Computed values

dissociation of adsorbed CH3CCH2 into CH3CCH* and H* on Al-terminated NiAl(100) was studied in RPBE//rev-vdW-DF2, where its Ea from the adsorbed reactant equals 0.57 eV. Within optB88-vdW//rev-vdW-DF2, the reaction Ru(dmpd)2* → Ru(CH3C(CH2)CC(CH2)CH3)(dmpd)* + H* on Ru(10-11) (dmpd: 2,4-dimethylpentadienyl) (remark: the same calculation in rev-vdW-DF2 missed its lab check; the barrier may be far too high, as the path may not begin at the reactant's lowest pose) is found to have an Ea from the adsorbed reactant of 0.87 eV and an ETS relative to the gas-phase reactant of -0.94 eV.